Calculated properties

According to HSE06, the (10-10) surface plane of PdNi2Au3Sn6 (No. 164) (t_film = 10.7 Å) has a calculated band gap E_g of 0.0 eV. At the HSE06 level, the (010) surface plane of rubidium superoxide (RbO2) (No. 15) (t_film = 6.8 Å) shows a calculated band gap E_g of 0.0 eV. According to r²SCAN, the (010) surface plane of Ta2NbP (No. 63) (t_film = 4.8 Å) has a calculated band gap E_g of 0.0 eV. At the PBEsol level, the (111) surface of Y6Al2N (Fm-3m) (16.4 Å film) shows a calculated band gap E_g of 0.0 eV. At the AM05 level, the (10-10) surface plane of TaCrAlC (No. 186) (t_film = 5.1 Å) shows a calculated band gap E_g of 0.0 eV. At the HISS+SOC level, the (100) surface of Cs2RuO2Cl4 (I4/mmm) (14.5 Å film) shows a calculated band gap E_g of 3.7 eV. According to HSE06, the (110) surface plane of HfRhCuZn (No. 216) (t_film = 6.6 Å) has a calculated band gap E_g of 0.0 eV. At the PBEsol level, TaPt5 (No. 65) shows a calculated band gap E_g of 0.0 eV. At the HSE06 level, the (100) surface of BeCd3Te4 (I-42m) (15.7 Å film) shows a calculated band gap E_g of 1.4 eV. At the rVV10 level, a sheet of In2Te3 (P1) (3 layers) (remark: doubtful: the gap is so narrow that the bands may be crossed or inverted) shows a calculated band gap E_g of 0.0 eV. In experiments on bulk In2Te3 (high-temperature, sphalerite, F-43m), the band gap is 1.04 eV (298 K). At the HISS level, the (001) surface of TiNb2Ge6 (C222) (13.5 Å film) shows a calculated band gap E_g of 0.0 eV. At the rVV10 level, a 2D form of Sb6SSe3Te5 (No. 8) (2-layer stack) shows a calculated band gap E_g of 0.3 eV. According to v2-sregTM, the (001) surface of Ta3Al (Cmcm) (9.3 Å film) has a calculated band gap E_g of 0.0 eV. When bulk Ta3Al (phase not stated) is measured, the band gap is 0 eV (metallic, no gap). At the r²SCAN+SOC level, the (110) surface of WRu2Si (P4/mmm) (6.0 Å film) shows a calculated band gap E_g of 0.0 eV. According to PBEsol, MgCd7Si4 (No. 215) has a calculated band gap E_g of 0.0 eV. At the HSE06 level, the (101) surface of Nb2Rh (I4/mcm) (10.0 Å film) shows a calculated band gap E_g of 0.0 eV. At the r²SCAN+SOC level, the (010) surface plane of Ta2WMo2 (No. 42) (t_film = 4.6 Å) shows a calculated band gap E_g of 0.0 eV. At the HSE06 level, the (001) surface plane of LaZr8 (No. 139) (t_film = 9.0 Å) shows a calculated band gap E_g of 0.0 eV. At the EV93 level, Rb2NiS2 (Immm) shows a calculated band gap E_g of 0.8 eV. At the HSE06 level, the (110) surface of Nb2Mo3 (P4/mmm) (6.7 Å film) shows a calculated band gap E_g of 0.0 eV. According to N12, the (010) surface of Sn2GeSi (Pm) (14.8 Å film, hydrogen-capped) has a calculated band gap E_g of 0.6 eV. At the HSE06 level, a 2D form of W2SeTe3 (No. 11) (layer number N = 1) shows a calculated band gap E_g of 1.6 eV. According to PBEsol, Co3GaAlIn2 (No. 12) has a calculated band gap E_g of 0.0 eV. At the HSE06 level, the (100) surface plane of FrCdP (No. 129) (t_film = 15.7 Å) shows a calculated band gap E_g of 0.7 eV.